1. hydroxylated m-HfO2(001) at a bridging OH coverage of 7.6 nm⁻², Cl atom (in Cl2Hf; bonded to Hf) of the adsorbed product of the step O-H* + O-HfCl3* → (O)2HfCl2* + HCl (earlier: HfCl4 binds at O-H and loses Cl as HCl), coverage = 0.95/nm2: HSE06 ΔSCF on r²SCAN+rVV10 geometries (remark: not checked against measurements; the product may have lower forms) Cl 2p3/2 XPS chemical shift referenced to the Cl atom bonded to Hf in the free HfCl4 molecule -2.37 eV